vacancy-ordered double perovskite Cs$_{2}$TeCl$_{6}$ (111) surface, 18.1 Å thick; r2SCAN; electron affinity 3.24 eV
Ti$_{2}$La$_{2}$O$_{7}$ (110) surface (space group C2/m), 5.8 Å thick; r2SCAN+rVV10; ionization potential 6.30 eV
K4Re2OCl10 (space group Fmmm), W substituting for Re, 1 in 4; LDA (remark: not the ground state; doubtful: it includes the strain energy of another functional's geometry); substitution energy -1.12 eV
Sn$_{3}$NbS$_{8}$, Nb$_\text{Sn}^{0}$ center (site 1 of 2) in a sheet, 36-atom supercell, referenced to the pure elements; PBEsol; defect formation energy -1.88 eV
ZrTe$_{2}$ (001) surface (space group C2/m), 14.5 Å thick; HISS; density of states within about 0.2 eV of the Fermi level 0.221 states/eV per atom
Mg3HfTi2N6 (space group C2/m), (010) surface, 4.6 Å film; r2SCAN; electron affinity 3.87 eV
Co$_{2}$LaSiN (space group Cmcm); r2SCAN; density 7.084 g/cm³; mean distance to the nearest neighbour 2.120 Å; lattice constant a 3.760 Å; lattice constant b 10.98 Å; lattice constant c 6.790 Å; mean distance from Si to its 6 nearest neighbours 2.384 Å
Sn$_{3}$Ti$_{5}$ (space group P6$_{3}$/mcm), La$_\text{Ti}$ center (15-fold site), 1 in every 20 substituted; r2SCAN; substitution energy 0.48 eV
V$_{2}$CGe MAX phase (11$\bar{2}$0) surface, 5.9 Å thick; PBEsol; surface energy 2.76 J/m²
Sn5SSe4 (space group C2/m), (100) surface, 18.1 Å film; PBEsol (remark: doubtful: the cells may differ in a second way, such as a distortion that only some of them made, so their differences needn't come from the stated change); work function 4.40 eV
NiZr$_{4}$Ge (space group I422), C$_\text{i}^{0}$ center, simulation box of 24 atoms; r2SCAN; density of states within about 0.4 eV of the Fermi level 0.951 states/eV per atom
OsTlOCl4 (space group C2/m); r2SCAN+rVV10; density of states within about 0.2 eV of the Fermi level 0.407 states/eV per atom